Calculated properties

When MnCoNi₆ in Pmm2 is calculated with MEAM (force field), the volume per atom is 11.2 Å^3/atom.
We ran PBE on MgCuPCl in Pmm2 (at a pressure of 1.5 GPa) and found that its volume per atom is 21.8 Å^3/atom.
We ran PBE on Ca₃F₂Br₄ in I4/mmm and found that its volume per atom is 34.6 Å^3/atom.
When SrTi2HfO6 in R32 is calculated with PBE, the volume per atom is 11.9 Å^3/atom.